MnCl2·2H2O (space group C2/m)
functional: r2SCAN+SOC
orbital magnetic moment of manganese with spins along the b axis: 0.004 μ_B
orbital moment μ_L of Mn for spins parallel to [1 0 0.14]: 0.003 μ_B

CaCo (space group R-3m)
functional: r2SCAN+SOC
m_orb(Ca) for M ∥ c: 0.000 μ_B
m_orb(Co) for M ∥ c: 0.054 μ_B
orbital moment of Ca for a-axis magnetisation: -0.002 μ_B

Ni6IrPd (space group P4/mmm)
functional: r2SCAN+SOC
m_orb(Ir) for M ∥ c: 0.176 μ_B
m_orb(Pd) for M ∥ c: 0.027 μ_B
orbital moment of Ir for a-axis magnetisation: 0.168 μ_B
orbital moment of Pd for a-axis magnetisation: 0.020 μ_B

Cr3FeAl2 (space group P4mm)
functional: r2SCAN+SOC
m_orb(Fe) for M ∥ c: 0.049 μ_B
orbital moment of Fe for a-axis magnetisation: 0.056 μ_B

BiMgIrO6 (space group P-31c)
functional: r2SCAN+SOC
m_orb(Ir) for M ∥ c: 0.012 μ_B
m_orb(O) for M ∥ c: 0.005 μ_B
m_orb(Ir) for M ∥ [1 −1 0]: 0.044 μ_B
m_orb(O) for M ∥ [1 −1 0]: 0.007 μ_B

KGeVSe3 (space group P21/m)
functional: r2SCAN+SOC
orbital moment μ_L of V for spins parallel to [0.95 0 1]: -0.016 μ_B

VMnAs (space group P4/nmm)
functional: r2SCAN+SOC
m_orb(Mn) for M ∥ c: 0.018 μ_B
orbital moment of Mn for a-axis magnetisation: 0.021 μ_B

Mn2Co3Zn (space group Cmmm)
functional: r2SCAN+SOC
orbital magnetic moment of manganese with spins along the b axis: 0.013 μ_B
orbital magnetic moment of zinc with spins along the b axis: -0.002 μ_B
m_orb(Mn) for M ∥ c: 0.012 μ_B
m_orb(Zn) for M ∥ c: -0.002 μ_B